{"formula": "decomposition of adsorbed SiF4 to adsorbed SiF3 and adsorbed F on the silicon-terminated (10-11) face of hexagonal MoSi2", "xc": "rev-vdW-DF2", "remark": "this method missed its lab check", "energy barrier for the surface reaction from the adsorbed initial state [eV]": 0.97, "transition-state level on the energy profile, with the gas-phase reactant as zero [eV]": 0.75}
{"formula": "the reaction CHNH* → CNH* + H* on Mo(110)", "xc": "optB88-vdW//rev-vdW-DF2", "remark": "the same calculation in rev-vdW-DF2 missed its lab check", "energy barrier for the surface reaction from the adsorbed initial state [eV]": 1.16}
{"formula": "bond scission of adsorbed SiCl2CH3 that gives SiClCH3* and Cl* on iridium (111)", "xc": "optB88-vdW//rev-vdW-DF2", "remark": "the same calculation in rev-vdW-DF2 missed its lab check", "energy barrier for the surface reaction from the adsorbed initial state [eV]": 0.37}
{"formula": "the reaction SiClF* → SiF* + Cl* on Si-terminated C54-TiSi2(111)", "xc": "rev-vdW-DF2", "remark": "this method missed its lab check; the saddle has no imaginary mode on a rigid slab; the surface itself rearranges", "energy barrier for the surface reaction from the adsorbed initial state [eV]": 0.50}
{"formula": "reaction Ru(cymene)* → Ru(cyclo[C(CH(CH3)2)CHCHC(CH2)CHCH])* + H* on Ru(0001)", "case": "cymene: p-cymene", "xc": "RPBE//rev-vdW-DF2", "energy barrier for the surface reaction from the adsorbed initial state [eV]": 1.04}
{"formula": "the reaction Al(C2H5)(CH3O)* → Al(C2H5)* + CH3O* on Al-terminated Al3Ta(110)", "xc": "rev-vdW-DF2", "remark": "this method missed its lab check; the saddle has no imaginary mode on a rigid slab; the top lies below the separated reactants or products", "energy barrier for the surface reaction from the adsorbed initial state [eV]": 0.58}
{"formula": "reaction H2* → 2 H* on Si-terminated CoSi2(111) precovered with 16.1 Si per nm²", "case": "in-plane cell area 1.12 nm²", "xc": "RPBE//rev-vdW-DF2", "energy barrier for the surface reaction from the adsorbed initial state [eV]": 0.88, "reverse reaction barrier with respect to separately adsorbed products [eV]": 1.51, "transition-state level on the energy profile, with the gas-phase reactant as zero [eV]": 0.90}
{"formula": "reaction Ta((CH3)3CN)(N(CH3)2)2(NH3)* → Ta((CH3)3CN)(N(CH3)2)2* + NH3* on N-terminated ε-TaN(10-11)", "xc": "rev-vdW-DF2", "remark": "this method missed its lab check", "energy barrier for the surface reaction from the adsorbed initial state [eV]": 0.43}
{"formula": "surface step PO* -> O* + P* on MnP-type RhSi (011), Si-terminated, in the b < a < c axis setting", "xc": "RPBE//rev-vdW-DF2", "energy barrier for the surface reaction from the adsorbed initial state [eV]": 0.97}
{"formula": "ScCl3* → ScCl2* + Cl* on Sc-precovered Al/Sc-terminated Al3Sc(111) (10.3 Sc/nm²)", "case": "in-plane cell area 1.16 nm²", "xc": "RPBE//rev-vdW-DF2", "remark": "it may split as it lands", "energy barrier for the surface reaction from the adsorbed initial state [eV]": 0.60}
{"formula": "the reaction CHCCHO* → HCO* + CHC* on Co(0001)", "xc": "RPBE//rev-vdW-DF2", "energy barrier for the surface reaction from the adsorbed initial state [eV]": 0.77, "transition-state level on the energy profile, with the gas-phase reactant as zero [eV]": -1.20}
{"formula": "splitting of surface-bound SiCl3OC(CH3)(CHC(CH3)(O)) into acac* and SiCl3* on the Ni/Si-terminated (111) facet of NiSi", "case": "acac: acetylacetonate", "xc": "optB88-vdW//rev-vdW-DF2", "remark": "the same calculation in rev-vdW-DF2 missed its lab check; a lower, chelated state may have been missed; only an estimate, as no saddle converged", "energy barrier for the surface reaction from the adsorbed initial state [eV]": 1.21}
{"formula": "CH3CH(CH2)CH3 transfer from adsorbed Al(CH3CH(CH2)CH3)Cl to the Al/Co-terminated CoAl(110) surface leaving adsorbed AlCl", "xc": "optB88-vdW//rev-vdW-DF2", "remark": "the same calculation in rev-vdW-DF2 missed its lab check", "energy barrier for the surface reaction from the adsorbed initial state [eV]": 0.50}
{"formula": "reaction HCl* → Cl* + H* on Al-terminated θ-CuAl2(001) precovered with 9.6 Cl per nm²", "case": "in-plane cell area 1.46 nm²", "xc": "r2SCAN+rVV10//rev-vdW-DF2", "remark": "the same calculation in rev-vdW-DF2 missed its lab check on clean surfaces' barriers; the surface itself rearranges; the layer has a lower arrangement that the search missed; may include a further rebuilding of the surface", "energy barrier for the surface reaction from the adsorbed initial state [eV]": 0.60}
{"formula": "elementary step CH3C(CH2)(CH3)N* + * → CH3C(CH3)N* + CH2* on Si-terminated TaSi2(10-12)", "xc": "optB88-vdW//rev-vdW-DF2", "remark": "the same calculation in rev-vdW-DF2 missed its lab check; the barrier may be far too high, as the path may not begin at the reactant's lowest pose", "energy barrier for the surface reaction from the adsorbed initial state [eV]": 1.40}
{"formula": "the reaction AlH3(N(CH3)3)* → AlH3* + N(CH3)3* on Al-terminated RuAl(100)", "xc": "r2SCAN+rVV10//rev-vdW-DF2", "remark": "the same calculation in rev-vdW-DF2 missed its lab check", "energy barrier for the surface reaction from the adsorbed initial state [eV]": 0.89, "transition-state level on the energy profile, with the gas-phase reactant as zero [eV]": -1.44}
{"formula": "bond scission of adsorbed AlH3 that gives AlH2* and H* on copper (111)", "xc": "rev-vdW-DF2", "remark": "this method missed its lab check", "energy barrier for the surface reaction from the adsorbed initial state [eV]": 0.05, "transition-state level on the energy profile, with the gas-phase reactant as zero [eV]": -1.74}
{"formula": "reaction cyclo[CH(SiH)CHCHCHCH]* → cyclo[CH(Si)CHCHCHCH]* + H* on Si-terminated TiSi(210) (axes b < c < a)", "xc": "RPBE//rev-vdW-DF2", "energy barrier for the surface reaction from the adsorbed initial state [eV]": 0.65}
{"formula": "*AlHCl → *AlH + *Cl on the Al/Ir-terminated IrAl(110) facet", "xc": "RPBE//rev-vdW-DF2", "remark": "a bond is so stretched that an adsorbate may be little more than its pieces", "energy barrier for the surface reaction from the adsorbed initial state [eV]": 1.32}
{"formula": "elementary step COH* + * → OH* + C* on Ni(111)", "xc": "optB88-vdW//rev-vdW-DF2", "remark": "the same calculation in rev-vdW-DF2 missed its lab check", "energy barrier for the surface reaction from the adsorbed initial state [eV]": 1.74}
{"formula": "the reaction AlH3(N(CH3)3)* → AlH3* + N(CH3)3* on Al/Ni-terminated NiAl(110) precovered with 2.4 acac per nm²", "case": "1.64 nm² cell, acac: acetylacetonate", "xc": "rev-vdW-DF2", "remark": "this method missed its lab check on clean surfaces' barriers", "energy barrier for the surface reaction from the adsorbed initial state [eV]": 0.49, "transition-state level on the energy profile, with the gas-phase reactant as zero [eV]": -1.30}
{"formula": "SiI2N(C(CH3)(NCH3))(CH3)* → Me-amd* + SiI2* on the Ru/Si-terminated (110) surface of CsCl-type RuSi", "case": "Me-amd: N,N'-dimethylacetamidinate", "xc": "RPBE//rev-vdW-DF2", "remark": "further bonds break past the saddle", "energy barrier for the surface reaction from the adsorbed initial state [eV]": 0.55}
{"formula": "CH2CNH* ⟶ CH2CN* + H* at the Si-terminated (011) facet of IrSi (lattice constants b < a < c)", "xc": "rev-vdW-DF2", "remark": "this method missed its lab check", "energy barrier for the surface reaction from the adsorbed initial state [eV]": 1.52, "transition-state level on the energy profile, with the gas-phase reactant as zero [eV]": -1.00}
{"formula": "the reaction CH2CC* → CHCC* + H* on Al/Rh-terminated RhAl(110)", "xc": "RPBE//rev-vdW-DF2", "energy barrier for the surface reaction from the adsorbed initial state [eV]": 1.24}